Compound & Case & Theory & Remark & Result \\
\hline
clean (100)-oriented TiN surface & reaction [C6H5S]* + Mo(CO)6 → [C6H5S]Mo(CO)5* + CO at a full inhibitor layer of benzenethiol (bound by PhSH → C6H5S* + ½ H2; 2.8 per nm²), less one molecule per cell,, in-plane cell area 1.78 nm², pressure of the gas 10 Pa & transition-state theory on rev-vdW-DF2//r2SCAN+rVV10 & not checked against measurements; its electronic state is in doubt; with estimated vibrations & Arrhenius activation energy of the reaction from the adsorbed state (250 °C) 1.37 eV; log10 of the rate constant of the reaction from the adsorbed state in s⁻¹ (250 °C) -0.2 \\
a-SiO$_2$ slab with 4.1 surface OH per nm² & reaction O-H* + GaMe3 → O-GaMe2* + CH4 (GaMe3 = trimethylgallium) at a full inhibitor layer of (dimethylamino)trimethylsilane (bound by SiMe3(NMe2) + H* → SiC3H9* + C2H7N; 2.8 per nm²), less one molecule per cell,, in-plane cell area 1.45 nm², pressure of the gas 10 Pa & transition-state theory on HSE06-D3(BJ)//r2SCAN+rVV10 & not checked against measurements; one patch of a glass that a learned potential made; the slab has a lower form; with estimated vibrations & Arrhenius activation energy of the reaction from the adsorbed state (250 °C) 0.95 eV; log10 of the rate constant of the reaction from the adsorbed state in s⁻¹ (250 °C) 4.0; log10 of the reverse rate constant in s⁻¹ (250 °C) -8.3; Arrhenius activation energy of desorption of the gaseous product (250 °C) 0.10 eV; log10 of the rate constant of desorption of the gaseous product in s⁻¹ (250 °C) 12.4; log10 of the reaction probability per collision (250 °C) -9.4 \\
wurtzite CoO(0001) with 5.7 bridging OH per nm² (a model of native cobalt oxide) & reaction Ru(tmm)(CO)3 → C7H5O3Ru* + H* (by C-H scission, and then H2O leaves to the gas; Ru(tmm)(CO)3 = tricarbonyl(trimethylenemethane)ruthenium) at a full inhibitor layer of ethanol (bound by EtOH + OH* → C2H5O* + H2O; 5.7 per nm²), less one molecule per cell,, in-plane cell area 1.40 nm², pressure of the gas 10 Pa & transition-state theory on rev-vdW-DF2//r2SCAN+rVV10 & not checked against measurements; from a constrained structure, not a true saddle; the inhibitors move aside, over an unknown barrier; this method nearly closes the oxide's gap; with estimated vibrations & Arrhenius activation energy of the reaction from the adsorbed state (250 °C) 2.01 eV; log10 of the rate constant of the reaction from the adsorbed state in s⁻¹ (250 °C) -6.4; log10 of the reaction probability per collision (250 °C) -22.8 \\
AlN(0001), with NH2 on three in four of the top Al atoms and NH3 on the rest, carrying the product of N-H* + MoOF4 → N-MoOF3* + HF & reaction MoOF3* + H2 → MoHOF2* + HF, 1.00 nm² cell, gas at 10 Pa & transition-state theory on HSE06-D3(BJ)//r2SCAN+rVV10 & not checked against measurements; the polar slab has an unscreened field; the precursor's own reaction is doubtful; the reference surface relaxed to a lower form & Arrhenius activation energy of the reaction from the adsorbed state (250 °C) 1.33 eV; log10 of the rate constant of the reaction from the adsorbed state in s⁻¹ (250 °C) -2.6; log10 of the reverse rate constant in s⁻¹ (250 °C) 8.8; Arrhenius activation energy of desorption of the gaseous product (250 °C) 0.38 eV; log10 of the rate constant of desorption of the gaseous product in s⁻¹ (250 °C) 11.4; log10 of the reaction probability per collision (250 °C) -15.7 \\
a-HfO$_2$ with 6.7 F/nm² & reaction MoCl5 → MoCl4* + Cl*, in-plane cell area 1.19 nm², pressure of the gas 10 Pa & transition-state theory on r2SCAN+rVV10 & this method missed its lab check on sticking probabilities; a lower path may exist; one patch of a glass that a learned potential made; the slab has a lower form & Arrhenius activation energy of the reaction from the adsorbed state (250 °C) 0.06 eV; log10 of the prefactor of the reaction from the adsorbed state in s⁻¹ (250 °C) 12.2; log10 of the rate constant of the reaction from the adsorbed state in s⁻¹ (250 °C) 11.6; log10 of the reverse rate constant in s⁻¹ (250 °C) 7.1; log10 of the forward rate per site in s⁻¹, ignoring the reverse reaction (250 °C) 4.1 \\
Ru(0001) (clean surface) & reaction [C2H3O2]* + Ru(acac)2(CO)2 → [C2H3O2]Ru(acac)2(CO)* + CO (Ru(acac)2(CO)2 = bis(acetylacetonato)dicarbonylruthenium) at a full inhibitor layer of acetic acid (bound by AcOH → C2H3O2* + ½ H2; 7.6 per nm²), in-plane cell area 1.57 nm², pressure of the gas 10 Pa & transition-state theory on r2SCAN+rVV10 & not checked against measurements; a higher saddle may lie on the way; from a constrained structure, not a true saddle; with estimated vibrations & Arrhenius activation energy of the reaction from the adsorbed state (250 °C) 2.72 eV; log10 of the prefactor of the reaction from the adsorbed state in s⁻¹ (250 °C) 11.4; log10 of the rate constant of the reaction from the adsorbed state in s⁻¹ (250 °C) -14.9; log10 of the reverse rate constant in s⁻¹ (250 °C) 1.1; log10 of the reaction probability per collision (250 °C) -29.4 \\
(2×1) oxygen-covered W(110) surface (½ ML in threefold sites) & reaction MoO2Cl2 → MoOCl2* + O* at a full inhibitor layer of aniline (bound by aniline → C6H6N* + ½ H2; 3.5 per nm²), in-plane cell area 1.70 nm², pressure of the gas 10 Pa & transition-state theory on optB88-vdW//r2SCAN+rVV10 & not checked against measurements; from a constrained structure, not a true saddle; the top may be a constrained point on the way into the layer; with estimated vibrations & Arrhenius activation energy of the reaction from the adsorbed state (400 °C) 0.97 eV; log10 of the rate constant of the reaction from the adsorbed state in s⁻¹ (400 °C) 4.5; log10 of the reverse rate constant in s⁻¹ (400 °C) 6.7; log10 of the forward rate per site in s⁻¹, ignoring the reverse reaction (400 °C) -5.4 \\
bare Cu(111) & reaction [C4H11O3Si]H* + HfCp(NMe2)3 → [C4H11O3Si]Hf(C5H5)(NMe2)2* + HNMe2 (HfCp(NMe2)3 = (cyclopentadienyl)tris(dimethylamido)hafnium) at a full inhibitor layer of butyltrihydroxysilane (bound by Si(nBu)(OH)3 → SiC4H11O3* + ½ H2; 5.4 per nm²), less one molecule per cell,, 1.48 nm² cell, gas at 10 Pa & transition-state theory on r2SCAN+rVV10 & not checked against measurements; from a constrained structure, not a true saddle; the reference layer relaxed to a lower form; with estimated vibrations & Arrhenius activation energy of the reaction from the adsorbed state (250 °C) 2.61 eV; log10 of the prefactor of the reaction from the adsorbed state in s⁻¹ (250 °C) 12.7; log10 of the rate constant of the reaction from the adsorbed state in s⁻¹ (250 °C) -12.4; log10 of the reaction probability per collision (250 °C) -27.0 \\
Si(100)-(2×1), with one H on each dimer atom & reaction Si-H* + MoO2Cl2 → Si-MoO2Cl* + HCl (with one of its O inserted into a bond of the surface), 1.18 nm² cell, gas at 10 Pa & transition-state theory on rev-vdW-DF2//r2SCAN+rVV10 & this method missed its lab check on sticking probabilities; a lower, reacted state exists; a spin crossing wasn't calculated; a structure isn't fully relaxed; other bonds change too; the saddle may be that of another motion; with estimated vibrations & Arrhenius activation energy of the reaction from the adsorbed state (250 °C) 1.09 eV; log10 of the rate constant of the reaction from the adsorbed state in s⁻¹ (250 °C) 2.5; log10 of the reverse rate constant in s⁻¹ (250 °C) 9.7; log10 of the reaction probability per collision (250 °C) -11.4 \\
amorphous MoO3 with 4.1 OH per nm² (a model of molybdenum's native oxide), carrying the product of O-H* + Ru(EtCp)(dmpd) → O-Ru(EtCp)* + Hdmpd & reaction Ru(EtCp)* + H2 → RuH(EtCp)* + H* (with that H on an atom that held the fragment), in-plane cell area 1.46 nm², pressure of the gas 10 Pa & transition-state theory on r2SCAN+rVV10 & not checked against measurements; from a constrained structure, not a true saddle; one patch of a glass that a learned potential made; the precursor's own reaction is doubtful; with estimated vibrations & Arrhenius activation energy of the reaction from the adsorbed state (250 °C) 0.78 eV; log10 of the prefactor of the reaction from the adsorbed state in s⁻¹ (250 °C) 10.8; log10 of the rate constant of the reaction from the adsorbed state in s⁻¹ (250 °C) 3.3; log10 of the reverse rate constant in s⁻¹ (250 °C) 4.1; log10 of the forward rate per site in s⁻¹, ignoring the reverse reaction (250 °C) -4.1 \\
amorphous WO3 with 4.1 OH per nm² (a model of tungsten's native oxide), carrying the product of O-H* + Ru(cymene)(chd) → O-Ru(chd)(cymene·H)* & reaction Ru(chd)(cymene·H)* + H2 → RuH(chd)* + cymene·H2 (with further changes of bonds), in-plane cell area 1.46 nm², pressure of the gas 10 Pa & transition-state theory on optB88-vdW//r2SCAN+rVV10 & not checked against measurements; a lower path may exist; one patch of a glass that a learned potential made & Arrhenius activation energy of the reaction from the adsorbed state (250 °C) 1.07 eV; log10 of the rate constant of the reaction from the adsorbed state in s⁻¹ (250 °C) 0.9; log10 of the reaction probability per collision (250 °C) -11.5 \\
clean CoSi$_2$(111) terminated by a Si-Co-Si trilayer & reaction [C6H5N]H* + HfCl4 → [C6H5N]HfCl3* + HCl at a full inhibitor layer of aniline (bound by aniline → C6H6N* + H*; 3.6 per nm²), in-plane cell area 1.10 nm², pressure of the gas 10 Pa & transition-state theory on rev-vdW-DF2//r2SCAN+rVV10 & not checked against measurements; from a constrained structure, not a true saddle; the true top may be higher; with estimated vibrations & Arrhenius activation energy of the reaction from the adsorbed state (250 °C) 1.60 eV; log10 of the rate constant of the reaction from the adsorbed state in s⁻¹ (250 °C) -2.3; log10 of the reaction probability per collision (250 °C) -15.4 \\